Calculated properties

GFN1-xTB (tight binding) run on rhombohedral GeSi6 [R3m], (0001) plane strained biaxially by +2% finished: hole effective mass (harmonic mean over directions) = 0.311 m_e, strain energy = 9.287 meV atom⁻¹, average in-plane normal stress (+ tensile, − compressive) = 3.193 GPa
DFT (PBE) run on orthorhombic ordered Na1.5Li0.5ZnS2 [Imm2], uniaxially strained by +2.4% along [100], zero transverse strain (remark: doubtful) finished: hole effective mass (harmonic mean over directions) = 0.698 m_e